Computed values

DFT (PBEsol) predicts that MgAg2F8 [I422] has an energy at which optical absorption first reaches 10 per micrometre of 1.938 eV, a power reflection coefficient at 589 nm of 17.44 %, an index of refraction n for 589 nm light of 2.255, an imaginary refractive index (589 nm) of 0.575, an index of refraction n for 193 nm light of 1.072 and an imaginary refractive index (193 nm) of 0.046.